## AgZnGaS3 (0 1 0) (Cm, #8), film thickness 3.8 Å
HSE06 results
surface energy: 0.28 J/m²